Computed values

Crystal & Space group & Method & Result \\
\hline
NiBiTeO$_6$ & P$\bar{3}$1c, no. 163 & r2SCAN+U & average Bader volume of Bi 17.0 Å3; average Bader volume of Ni 7.9 Å3; average Bader volume of Te 8.6 Å3; average Bader volume of O 13.2 Å3 \\
strontium gold iodide (Sr$_3$AuI$_3$) & P2$_1$/m, no. 11 & r2SCAN+rVV10 & average Bader volume of Sr 21.2 Å3; average Bader volume of Au 47.2 Å3; average Bader volume of I 55.1 Å3 \\